DFT results

r²SCAN+U gives triclinic LiCr(PO$_4$)(OH) (P-1) a hole effective mass m$_h$* at 8° from [010] of 1.7 m_0, a hole effective mass m$_h$* at 20° to the [111] axis of 4.1 m_0 and a hole effective mass m$_h$* at 10° to the [10−1] axis of 46 m_0.
r²SCAN+rVV10 gives rhombohedral KTaI$_3$Cl$_3$ (R3m) a hole effective mass in the ab plane of 0.88 m_0 and a m$_h$* (∥ c) of 2.9 m_0.
r²SCAN+U+rVV10 gives triclinic V$_3$TeI$_4$Br$_3$ (P1) a m* of holes at 19° from the normal to (001) of 1.5 m_0, a hole effective mass m$_h$* at 14° from [010] of 2.5 m_0 and a hole effective mass at 18° from the normal to the bc plane of 7.8 m_0.
r²SCAN+U predicts that triclinic RbV$_2$MoO$_8$ (P-1) has a hole effective mass m$_h$* at 8° from [010] of 1.7 m_0 and a hole effective mass at 8° from the normal to the bc plane of 11 m_0.
r²SCAN predicts that NaLi2Mg2SbO6 (C2/m) has a m$_h$* (∥ c) of 2.2 m_0, a m$_h$* (⊥ bc plane) of 5.9 m_0 and a m$_h$* (∥ b) of 7.2 m_0.
r²SCAN+rVV10 predicts that Rb2LiAlSb2 (Ibam) has an a-axis hole effective mass of 0.85 m_0, a m$_h$* (∥ c) of 0.91 m_0 and a m$_h$* (∥ b) of 7.7 m_0.
r²SCAN+rVV10 predicts that CsPaCl14 (P1) has a hole effective mass m$_h$* at 11° to the [1−10] axis of 5.7 m_0 and a hole effective mass m$_h$* at 18° to the [110] axis of 6.8 m_0.
r²SCAN+rVV10 gives tetragonal AgAlSiSe$_4$ (I-4) a hole effective mass in the ab plane of 1.4 m_0 and a m$_h$* (∥ c) of 2.0 m_0.
r²SCAN+rVV10 gives C7H17Cl3NOTa (P-1) a hole effective mass at 19° from the normal to the ac plane of 3.2 m_0 and a m$_h$* (∥ c) of 11 m_0.
r²SCAN+U gives monoclinic PbNi$_2$F$_9$ (C2) a m$_h$* (∥ b) of 5.5 m_0.
r²SCAN gives Th2(BO4)(PO4) (P21/c) a m$_h$* (∥ c) of 4.3 m_0, a m$_h$* (∥ b) of 6.6 m_0 and a m$_h$* (⊥ bc plane) of 50 m_0.
r²SCAN predicts that HfTiSnO6 (P42nm) has a hole effective mass in the ab plane of 1.8 m_0 and a m$_h$* (∥ c) of 2.1 m_0.
r²SCAN predicts that rhombohedral NaAgCl$_2$ (R-3m) has a hole effective mass in the ab plane of 3.0 m_0 and a m$_h$* (∥ c) of 2.0 m_0.
r²SCAN+rVV10 gives monoclinic C$_{12}$H$_{14}$N$_4$O$_4$Zn (C2/c) a m$_h$* (∥ c) of 4.8 m_0.
r²SCAN+rVV10 predicts that SbOF (Pbca) has an a-axis hole effective mass of 1.9 m_0, a m$_h$* (∥ b) of 3.4 m_0 and a m$_h$* (∥ c) of 6.6 m_0.
r²SCAN predicts that monoclinic Ag$_3$HfF$_7$ (Cm) has a hole effective mass at 4° from the a axis of 4.5 m_0.